bare Cu(111), H2O adsorbed on a full inhibitor layer of ethanethiol (bound by EtSH → C2H5S* + ½ H2; 6.1 per nm²), 1.48 nm² cell | r2SCAN+rVV10 | d_min(H_molecule–C_surface): 2.59 Å | adsorbate net charge from Bader analysis: -0.01 e